Computed values

(2×2) phase of fcc-site O on Ir(111) at 1/4 ML coverage, Ti atom (bonded to 4 I, and to O and 2 Ir of the surface) of intact adsorbed TiI4, adsorbed at a surface density of 0.98 × 10¹⁴ per cm² by RPBE ΔSCF on r2SCAN+rVV10 geometries (remark: its lab check passed, but had no case like this; its calibration, in a metal, may not carry over; at best metastable, as a reacted form is lower; a bond of the surface opens; less sure for a transition metal in a compound) -> Ti 2p3/2 core-level binding energy (CLBE, Fermi-level reference, aligned to one measured peak) 454.71 eV
a Si vacancy near the interface of HfO2 on Si(001), 8.5 Å into the Si from interface 2, the lower (001) face of Si against HfO2, at a site bonded to 4 Si by HSE06 hybrid DFT (remark: one site in one model) -> spin-only total magnetic moment of the supercell, charge state +2 0.00 μB, d(Si–Si), shortest across the vacancy in the +2 charge state 3.71 Å
clean Si(001)-2×1, band of the wag of GeH2 bonded to two Ge (one mode per cell) at the reacting site after the step Ge2H6(g) → Ge2H5* + H* (at neighbouring atoms of two dimers in one row (bare Si and bare Ge)), 2.4 nm² cell by r2SCAN+rVV10 (remark: not checked against measurements; the product may have lower forms) -> IR intensity per cell from the dynamic dipole normal to the surface 39 km/mol
the third transition state in the aqueous cleavage of the Si-C bond of Si(OH)2F-CH3 (a cluster model of a low-k organosilicate) by NH2O⁻, 3 further explicit waters, etchant at 1 mol/L, associative path; at this point: Si-C breaks and H transfer by B3LYP-D4/C-PCM -> length of the Si–C bond to the leaving group 2.362 Å, unsigned wavenumber of the imaginary mode 1118 cm^-1